DFT results

| Compound | Space group | Case | Method | Remark | Result | observed |
|---|---|---|---|---|---|---|
| KHoBeF6 | P21/m | 300 K | DFT-r2SCAN | - | lattice thermal conductivity 1.3 W/(m·K); κL (isotopically pure) 1.3 W/(m·K); lattice contribution to the thermal conductivity with 100 nm grains 1.2 W/(m·K); lattice component of thermal diffusivity 0.48 mm²/s; isochoric heat capacity per unit volume 2.60 MJ/(m³ K); heat-capacity-weighted anharmonic phonon linewidth as a percentage of frequency 6.1 | - |
| Mn3Pt | P-4m2 | 600 K | DFT-r2SCAN | metallic, and in good metals electrons carry most of the heat; by PBEsol, their part is 8.2 W/(m K) at 300 K; the lattice part leaves out scattering by electrons, so may be too high | lattice thermal conductivity 3.3 W/(m·K); κL (isotopically pure) 3.3 W/(m·K); lattice contribution to the thermal conductivity with 100 nm grains 2.9 W/(m·K); lattice component of thermal diffusivity 1.2 mm²/s; isochoric heat capacity per unit volume 2.80 MJ/(m³ K); heat-capacity-weighted anharmonic phonon linewidth as a percentage of frequency 2.9 | - |
| MnSbSe4 | C2/m | 600 K | r2SCAN+rVV10 | metallic, and in good metals electrons carry most of the heat; the lattice part leaves out scattering by electrons, so may be too high | phonon thermal conductivity along the a axis 0.74 W/(m·K); b-axis lattice thermal conductivity 5.3 W/(m·K); phonon thermal conductivity parallel to c 4.3 W/(m·K) | - |
| InSe | C2/m | 300 K | r2SCAN+rVV10 | - | phonon thermal conductivity along the a axis 4.7 W/(m·K); b-axis lattice thermal conductivity 4.9 W/(m·K); phonon thermal conductivity parallel to c 2.1 W/(m·K) | InSe (γ, R3m): thermal conductivity 10.42 W/(m K) (in the basal plane), thermal conductivity 1.74 W/(m K) (along c) |
| K2Cu3US5 | Cmcm | at 300 K | DFT-r2SCAN | metallic, and in good metals electrons carry most of the heat; the lattice part leaves out scattering by electrons, so may be too high | phonon thermal conductivity along the a axis 2.6 W/(m·K); b-axis lattice thermal conductivity 0.71 W/(m·K); phonon thermal conductivity parallel to c 1.0 W/(m·K) | - |
| Ca4BiNTe | Cmcm | at 600 K | r2SCAN+rVV10 | - | phonon thermal conductivity along the a axis 2.0 W/(m·K); b-axis lattice thermal conductivity 1.2 W/(m·K); phonon thermal conductivity parallel to c 2.0 W/(m·K) | - |
| TlGdSe2 | R-3m | at 600 K | r2SCAN+rVV10 | - | phonon thermal conductivity along the a axis 0.83 W/(m·K); b-axis lattice thermal conductivity 0.83 W/(m·K); phonon thermal conductivity parallel to c 0.57 W/(m·K) | - |
| BaZrN2 | P4/nmm | at 600 K | DFT-r2SCAN | - | phonon thermal conductivity along the a axis 3.0 W/(m·K); b-axis lattice thermal conductivity 3.0 W/(m·K); phonon thermal conductivity parallel to c 1.7 W/(m·K) | - |
| MnPt3O6 | Cmmm | 600 K | r2SCAN+U | - | lattice thermal conductivity 14 W/(m·K); κL (isotopically pure) 14 W/(m·K); lattice contribution to the thermal conductivity with 100 nm grains 8.2 W/(m·K); lattice component of thermal diffusivity 4.2 mm²/s; isochoric heat capacity per unit volume 3.32 MJ/(m³ K); heat-capacity-weighted anharmonic phonon linewidth as a percentage of frequency 1.7 | - |
| La3MnFeS7 | P63 | 600 K | DFT-r2SCAN | - | phonon thermal conductivity along the a axis 0.87 W/(m·K); b-axis lattice thermal conductivity 0.87 W/(m·K); phonon thermal conductivity parallel to c 1.1 W/(m·K) | - |
| Mg14CdZnO16 | Pmmm | 600 K | DFT-r2SCAN | - | phonon thermal conductivity along the a axis 8.4 W/(m·K); b-axis lattice thermal conductivity 8.2 W/(m·K); phonon thermal conductivity parallel to c 7.4 W/(m·K) | - |
| AuGeP | C2 | 600 K | DFT-r2SCAN | - | phonon thermal conductivity along the a axis 9.3 W/(m·K); b-axis lattice thermal conductivity 14 W/(m·K); phonon thermal conductivity parallel to c 14 W/(m·K) | - |
| NbPtGa | F-43m | at 300 K | DFT-r2SCAN | - | lattice thermal conductivity 26 W/(m·K); κL (isotopically pure) 27 W/(m·K); lattice contribution to the thermal conductivity with 100 nm grains 13 W/(m·K); lattice component of thermal diffusivity 12 mm²/s; isochoric heat capacity per unit volume 2.13 MJ/(m³ K); heat-capacity-weighted anharmonic phonon linewidth as a percentage of frequency 0.29 | - |
| ScPSe2S2 | P-1 | 300 K | r2SCAN+rVV10 | - | lattice thermal conductivity 2.1 W/(m·K); κL (isotopically pure) 2.1 W/(m·K); lattice contribution to the thermal conductivity with 100 nm grains 1.5 W/(m·K); lattice component of thermal diffusivity 1.4 mm²/s; isochoric heat capacity per unit volume 1.52 MJ/(m³ K); heat-capacity-weighted anharmonic phonon linewidth as a percentage of frequency 2.2 | - |
| YAgSe2 | P-421m | 300 K | DFT-r2SCAN | - | lattice thermal conductivity 1.5 W/(m·K); κL (isotopically pure) 1.5 W/(m·K); lattice contribution to the thermal conductivity with 100 nm grains 1.1 W/(m·K); lattice component of thermal diffusivity 0.94 mm²/s; isochoric heat capacity per unit volume 1.63 MJ/(m³ K); heat-capacity-weighted anharmonic phonon linewidth as a percentage of frequency 3.9 | - |
| BiGaRuO6 | P42nm | 300 K | DFT-r2SCAN | - | phonon thermal conductivity along the a axis 9.5 W/(m·K); b-axis lattice thermal conductivity 9.5 W/(m·K); phonon thermal conductivity parallel to c 12 W/(m·K) | - |
| AgGaSeS | Cc | 300 K | DFT-r2SCAN | - | lattice thermal conductivity 0.73 W/(m·K); κL (isotopically pure) 0.73 W/(m·K); lattice contribution to the thermal conductivity with 100 nm grains 0.61 W/(m·K); lattice component of thermal diffusivity 0.44 mm²/s; isochoric heat capacity per unit volume 1.67 MJ/(m³ K); heat-capacity-weighted anharmonic phonon linewidth as a percentage of frequency 4.2 | - |
| Ca2PtO4 | Cmmm | 600 K | DFT-r2SCAN | - | lattice thermal conductivity 10 W/(m·K); κL (isotopically pure) 11 W/(m·K); lattice contribution to the thermal conductivity with 100 nm grains 7.6 W/(m·K); lattice component of thermal diffusivity 3.9 mm²/s; isochoric heat capacity per unit volume 2.69 MJ/(m³ K); heat-capacity-weighted anharmonic phonon linewidth as a percentage of frequency 2.4 | - |
| In6Se7 | P21/m | 300 K | r2SCAN+rVV10 | - | lattice thermal conductivity 0.57 W/(m·K); κL (isotopically pure) 0.57 W/(m·K); lattice contribution to the thermal conductivity with 100 nm grains 0.53 W/(m·K); lattice component of thermal diffusivity 0.36 mm²/s; isochoric heat capacity per unit volume 1.56 MJ/(m³ K); heat-capacity-weighted anharmonic phonon linewidth as a percentage of frequency 5.6 | - |
| sodalite-type Na4Ga3Ge3O12Cl | - | 300 K | DFT-r2SCAN | - | lattice thermal conductivity 4.1 W/(m·K); κL (isotopically pure) 4.1 W/(m·K); lattice contribution to the thermal conductivity with 100 nm grains 2.4 W/(m·K); lattice component of thermal diffusivity 2.1 mm²/s; isochoric heat capacity per unit volume 1.92 MJ/(m³ K); heat-capacity-weighted anharmonic phonon linewidth as a percentage of frequency 2.3 | - |
| La2ScVS6 | P21/c | 300 K | DFT-r2SCAN | - | lattice thermal conductivity 2.6 W/(m·K); κL (isotopically pure) 2.6 W/(m·K); lattice contribution to the thermal conductivity with 100 nm grains 1.9 W/(m·K); lattice component of thermal diffusivity 1.5 mm²/s; isochoric heat capacity per unit volume 1.74 MJ/(m³ K); heat-capacity-weighted anharmonic phonon linewidth as a percentage of frequency 2.1 | - |
| TmTaO4 | P2/c | 300 K | DFT-r2SCAN | - | phonon thermal conductivity along the a axis 7.0 W/(m·K); b-axis lattice thermal conductivity 4.0 W/(m·K); phonon thermal conductivity parallel to c 6.9 W/(m·K) | - |
| Sr3Al2WO9 | P-3m1 | at 600 K | DFT-r2SCAN | - | phonon thermal conductivity along the a axis 4.5 W/(m·K); b-axis lattice thermal conductivity 4.5 W/(m·K); phonon thermal conductivity parallel to c 4.5 W/(m·K) | - |
| SrGeRuO5 | C2/c | 600 K | DFT-r2SCAN | - | phonon thermal conductivity along the a axis 3.1 W/(m·K); b-axis lattice thermal conductivity 2.5 W/(m·K); phonon thermal conductivity parallel to c 2.6 W/(m·K) | - |